m-HfO2, complex of Ba on the Hf site and a missing O atom, on the O site with 3 Hf neighbours at a mean 2.08 Å, net spin 0 μB at charge +2 and 1 μB at charge +1 by HSE06 (remark: one charge is never the lowest (negative U)) → transition level above valence band (+2/+1) 1.22 eV, transition level below conduction band (+2/+1) 4.50 eV
gas-phase reaction Ni(OAc)2 → Ni(OAc) + OAc by a collision-limit estimate on ωB97M(2)//PBE0-D3(BJ) (remark: not checked against measurements; a ground state's spin is unsure) → log10 of an upper bound on the high-pressure rate constant in s⁻¹ (200 °C) -24.0, log10 of an upper bound on the high-pressure rate constant in s⁻¹ (300 °C) -16.5, log10 of an upper bound on the high-pressure rate constant in s⁻¹ (400 °C) -11.2
germanium (100)-(2×1) surface whose dimers each carry one OH and one H, with OH always on the same side of the row, etch step (*Ge)2(*GeH)Ge(OH) + H2O(g) → (*Ge)2Ge(OH)2 + *GeH2 (H2O breaking the Ge-Ge dimer bond), at the Ge that starts bonded to O at 1.80, Ge at 2.44, Ge at 2.45 and Ge at 2.51 Å, whose 2.51 Å bond breaks, 1.28 nm² cell by r²SCAN+rVV10 → change in the cell's outward dipole (with the products adsorbed, from the surface before the step) 0.11 e Å
monoclinic ZrO2, complex of Cl on the O site and Ga on the Zr site, charge -1, spin 1/2, on the O site with 3 Zr at a mean 2.09 Å, about C1 symmetry, nucleus: Zr with 7 O at 2.05 to 2.30 Å, 5.64 Å from the atom with the most spin by HSE06 (remark: this charge is never the stable one) → net spin on the atom (in its Voronoi cell) 0.006 electrons, net s spin on the atom (in its PAW sphere) 0.002 electrons, net d spin on the atom (in its PAW sphere) 0.005 electrons
Re(0001) (clean surface), ordered monolayer of the amine C18H39N (R-NH2 → RNH2*, R = octadecyl) by optB88-vdW on rev-vdW-DF2 geometries (remark: not checked against measurements; a small difference, which magnifies errors) → reaction energy per added molecule (on going from 3.81 to 4.36 per nm², negative if favourable) -1.8 eV, reaction energy per added molecule (on going from 4.36 to 5.08 per nm², negative if favourable) -2.3 eV
α-GaN, complex of Mn on the Ga site and an interstitial Li atom, charge 0, spin 5/2, about Cs symmetry, nucleus: Ga with 4 N at 1.93 to 1.96 Å, 3.14 Å from the atom with the most spin, mean of 2 alike by PBEsol on HSE06 geometries → quadrupole coupling eQVzz/h of ⁶⁹Ga -4.99 MHz, net spin on the atom (in its Voronoi cell) 0.009 electrons
uncovered W(100) substrate, one impact of a neutral 25 eV He atom, incident along the normal, on a line that passes 1.86 Å from W at the top and 1.91 Å from W at the top, slab at 0 K by r²SCAN+rVV10 on r²SCAN geometries (remark: not checked against measurements; one trajectory, not a mean) → lasting energy change (of the relaxed slab holding the He and whatever left it, at rest, over the untouched slab and the free projectile) 6.18 eV
α-cristobalite SiO2(101) with 4.9 single silanols per nm², band of the O-H stretch of weakly hydrogen-bonded OH bonded to Si (the higher in wavenumber of 2 such; one mode per cell) at the reacting site before the step O-HfBr3* + NH3 → O-HfBr2(NH2)* + HBr (earlier: HfBr4 binds at O-H and loses Br as HBr), 1.6 nm² cell by rev-vdW-DF2 → mean length of the stretching bonds 0.974 Å
amorphous oxide of In and Ga in the atomic ratio 3:1, In atom (neighbours O at 2.10, 2.10, 2.22, 2.34 and 2.43 Å; H at 1.82 Å; nearest metal In at 3.23 Å; 1.82 Å from the defect) at interstitial H (charge -1; as H on metal; nearest metals In at 1.8 Å, In at 1.9 Å, Ga at 2.8 Å, In at 3.1 Å and In at 3.4 Å) by LAK ΔSCF on r²SCAN geometries (remark: not checked against measurements; a learned potential made the glass; usually not the lowest form at this charge; without the cell's charged background, about 0.2 eV higher per unit of positive charge) → core-level In 3d binding-energy shift (relative to its element's mean in the defect-free film) -0.10 eV
Ir(111), with a quarter layer of O in fcc hollows (2×2), intact adsorbed SiMe3F, coverage 0.98 per nm² by r²SCAN on r²SCAN+rVV10 geometries → work function with the adsorbate 4.75 eV
anatase TiO2, Co on the Ti site, charge +2, spin 3/2, about C1 symmetry by HSE06 (remark: a lower, rearranged state exists) → net spin on all the Co atoms 0.96 electrons, net spin on all the O atoms 2.10 electrons, net spin on all the Ti atoms -0.06 electrons
amorphous In-Ga-Zn-O (In:Ga:Zn = 5:1:6), In atom (bonded to 5 O; 3.09 Å from the defect) at interstitial H (charge -1; as H on metal; nearest metals Zn at 1.6 Å, Zn at 1.7 Å, In at 3.1 Å, In at 3.4 Å and Zn at 3.4 Å) by LAK on r²SCAN geometries (remark: such values missed their lab check, which had only other elements; a learned potential made the glass; usually not the lowest form at this charge; includes a lasting rearrangement of the glass) → quadrupole coupling C_Q of ¹¹⁵In 398 MHz
the aqueous cleavage of the V-O bond of VO(OH)2-OVO(OH)2 (a cluster model of V2O5) by H2O2 (keeping its O-O bond), 3 further explicit waters, etchant at 1 mol/L, a path on which the metal first binds the new group by r²SCAN-D4/SMD//B3LYP-D4 (remark: this method missed its lab check; includes the metal's uptake of water; the metal may hold too few waters; forms with a further bridge, which can be much lower, were left out) → Gibbs energy of the second intermediate relative to the separated reactants (with the bond whole and a new group other than water on the metal, 25 °C) -8.1 kJ/mol, Gibbs energy of the third transition state relative to the separated reactants (H transfer, 25 °C) 6.9 kJ/mol
reaction Ru(cymene)(tmm)* → Ru(cyclo[C(CH(CH3)2)CHCHC(CH2)CHCH])(tmm)* + H* on Ru(0001) precovered with 7.5 NH per nm², 1.59 nm² cell, cymene: p-cymene, tmm: trimethylenemethane by RPBE//rev-vdW-DF2 (remark: the layer has a lower arrangement that the search missed; any barrier to entering the layer is left out) → energy of the transition state relative to the gas-phase reactant 2.98 eV
the aqueous cleavage of the Zn-S bond of Zn(OH)(H2O)2-SH (a cluster model of ZnS) by OH⁻, 3 further explicit waters, etchant at 1 mol/L, hydrolysis by ωB97M-V/C-PCM//B3LYP-D4 (remark: this method missed its lab check; includes the metal's uptake of water; the metal may hold too few waters) → Gibbs energy of the reactant complex relative to the separated reactants (25 °C) -55.5 kJ/mol, Gibbs energy of the transition state relative to the separated reactants (Zn-O forms and Zn-S breaks, 25 °C) 10.3 kJ/mol, Gibbs energy of the product complex relative to the separated reactants (25 °C) -3.7 kJ/mol
wurtzite-phase ZnO (10-10), bare prior to replacing O with 2 Cl (0.7 per square nanometre), recoil ejection of ZnCl from the surface, kick along the outward normal to the group ZnCl as a whole with ligands that it shared with its neighbours, which has 2 Zn-O, 1 Zn-Cl and 1 Cl-Zn bonds to the surface and whose Zn lies 1.71 Å below the highest atom, 1.34 nm² cell at 0 K by r²SCAN → mean Bader charge of the Cl bonded to it (before the kick) -0.62 e, mean Bader charge of the O bonded to it (before the kick) -1.26 e, mean Bader charge of the Zn bonded to it (before the kick) 1.26 e
amorphous oxide of In and Zn in the atomic ratio 1:3, Zn atom (bonded to 4 O; 3.53 Å from the defect) at an O vacancy holding one H (charge +1; as H on metal; the missing O was bonded to 1 In and 3 Zn; nearest metals Zn at 2.0 Å, Zn at 2.1 Å, In at 2.4 Å, Zn at 2.8 Å and Zn at 3.4 Å) by r²SCAN (remark: not checked against measurements; a learned potential made the glass; without the cell's charged background, about 0.2 eV higher per unit of positive charge; with the core hole its sign may differ) → initial-state Zn 1s binding-energy shift (relative to its element's mean in the defect-free film) -0.17 eV, initial-state Zn 1s binding-energy shift (relative to the same atom without the defect) 0.14 eV
amorphous oxide of Ga and Zn in the atomic ratio 1:5, Zn atom (with a share of the trapped electrons; neighbours O at 1.92 and 2.05 Å; nearest metal Zn at 2.41 Å; 1.84 Å from the defect) at an O vacancy holding one H (charge -1; as H on metal; the missing O was bonded to 4 Zn; nearest metals Zn at 1.6 Å, Zn at 1.8 Å, Zn at 1.8 Å, Zn at 2.5 Å and Zn at 3.4 Å) by r²SCAN (remark: not checked against measurements; a learned potential made the glass; metals trap two of the electrons, and in HSE06 such forms are almost never as stable as charge +1; without the cell's charged background, about 0.2 eV higher per unit of positive charge; with the core hole its sign may differ) → initial-state Zn 1s binding-energy shift (relative to its element's mean in the defect-free film) 0.85 eV, initial-state Zn 1s binding-energy shift (relative to the same atom without the defect) 0.81 eV
the gas-phase dissociation WCl5(NHtBu) → WCl4(NHtBu) + Cl by r²SCAN-D4//ωB97X-D3(BJ) (remark: not checked against measurements) → bond dissociation energy at 0 K 2.26 eV
zinc-blende GaP (No. 216), complex of N on the P site and Si on the Ga site, charge -1, atom: Ga with 1 N at 1.95 Å and 3 P at 2.35 to 2.42 Å, 2.0 Å from the defect by HSE06 ΔSCF on r²SCAN geometries (remark: such values missed their lab check, which had only other elements; one k-point can split like atoms by about 0.3 eV) → core-level Ga 2p binding-energy shift (relative to the perfect crystal) -0.22 eV
magnesium zinc oxide MgZnO2 (No. 26), Au on the Zn site, an ordered alloy by DD-RSH-CAM (remark: this method missed its lab check on levels) → emission width at 300 K (electron capture at charge +1) 0.90 eV
the reaction SiH2Cl2* → SiH2Cl* + Cl* on Si-terminated MnP-type RhSi(011) (axes b < a < c) precovered with 10.1 F per nm², 1.58 nm² cell by harmonic transition-state theory on r²SCAN+rVV10//rev-vdW-DF2 (remark: the same calculation in rev-vdW-DF2 missed its lab check on clean surfaces' barriers; the layer has a lower arrangement that the search missed; the surface itself rearranges; counts from the reactant's rearranged layer; the top may be too high, as its layer is in a higher form than the reactant's; may include a further rebuilding of the surface; any barrier to entering the layer is left out; only an estimate, as no saddle converged) → log10 of the reaction probability per collision from the gas (300 °C, if the layer doesn't block it) -1.5
antipolar orthorhombic (Pbca) ZrO2 with uncompensated vacancies on 3.12% of the O sites, clamped to the polar phase's (111) plane at +2% biaxial strain, in its own lowest orientation, Zr32O62 cell by r²SCAN (remark: not checked against measurements) → shortest edge of the pseudocubic cell 5.101 Å, middle edge of the pseudocubic cell 5.119 Å, longest edge of the pseudocubic cell 5.318 Å
O vacancy near the interface of SiO2 deposited on the polar faces of GaN, 2.8 Å into the amorphous SiO2 from interface 2, the N face, (000-1), of GaN against SiO2, total charge 0, reaction: Si-Si + H2 → Si-H + H-Si by r²SCAN (remark: one path at one site in one model; only H's modes are counted; not checked against measurements) → zero-point correction to the forward barrier (with hydrogen) 0.058 eV, zero-point correction to the forward barrier (with deuterium) 0.041 eV, zero-point correction to the reverse barrier (with hydrogen) -0.108 eV, zero-point correction to the reverse barrier (with deuterium) -0.076 eV, zero-point correction to the reaction energy (with hydrogen) 0.166 eV, zero-point correction to the reaction energy (with deuterium) 0.117 eV
zirconium carbide ZrC (No. 225), Au diffusion via vacancies, on Zr's site, paired with a vacancy of Zr by optB86b-vdW on r²SCAN geometries (remark: not checked against measurements) → solute-vacancy binding energy (positive if they attract) 3.44 eV
a single W adatom on Cu(111) with Bi in a quarter of its top layer by r²SCAN+rVV10 (remark: functionals disagree on its spin; the added element's arrangement is assumed) → distance to the nearest Cu atom (at the easiest hop's saddle) 2.34 Å, height above the clean surface's outermost atom (at the easiest hop's saddle) 0.88 Å, Bader charge (at the easiest hop's saddle) 0.32 e, magnitude of its Hirshfeld spin moment (at the easiest hop's saddle) 2.61 μB
the reaction MoO2Br2* + Al* → MoO2Br* + AlBr* on Mo(110) precovered with 14.3 Al per nm², 1.12 nm² cell by optB88-vdW//rev-vdW-DF2 (remark: the same calculation in rev-vdW-DF2 missed its lab check on clean surfaces' barriers; an adsorbed state may be short-lived; it may split as it lands) → activation barrier from the separately adsorbed reactants 0.44 eV
reaction Al(CH3CH(CH2)CH3)3* → Al(CH3CH(CH2)CH3)2* + CH3CH(CH2)CH3* on Al/Ni-terminated NiAl(110) precovered with 1.8 dmap per nm², 1.64 nm² cell, dmap: 1-dimethylamino-2-propoxide by RPBE//rev-vdW-DF2 (remark: the layer rearranges into a higher form than its reference, and a lower one may exist; the search may have missed a lower arrangement of the layer; it binds differently on the clean surface) → energy of the transition state less that on the clean surface, both relative to the gas 1.99 eV
α-Al2O3 (R-3c), Re on Al's site, charge +1, spin 3/2, about C3 symmetry, nucleus: O with 3 Al at 1.86 to 2.01 Å and 1 Re at 1.98 Å, 1.98 Å from the atom with the most spin, mean of 3 alike by r²SCAN on HSE06 geometries (remark: the sign means little, as η is near 1) → quadrupole coupling eQVzz/h of ¹⁷O 2.68 MHz
diamond cubic Si (No. 227), complex of Al at a substitutional site and an interstitial C atom, net spin 0 μB at charge +1 and 1 μB at charge 0, in a metastable form at charge 0 by HISS (remark: it has rearranged away from the named sites; the same atoms are lower as another defect; such values missed their lab check) → emission width at 0 K (electron capture at charge +1) 0.10 eV, emission width at 0 K (hole capture at charge 0) 0.09 eV
transition state for the gas-phase protolysis reaction GeH3I + HI → GeH2I2 + H2, singlet path by ωB97X-D3(BJ) → Ge-H distance (breaking bond) 1.79 Å, Ge-H Mayer bond order (breaking bond) 0.36, H-I distance (breaking bond) 2.16 Å, H-I Mayer bond order (breaking bond) 0.23, Ge-I distance (forming bond) 2.93 Å, Ge-I Mayer bond order (forming bond) 0.58
In4AsP3 (No. 215), interstitial Pt atom, an ordered alloy by DD-RSH-CAM (remark: a lower state may be missing; this method missed its lab check) → highest stable charge 1 e, lowest stable charge 0.00 e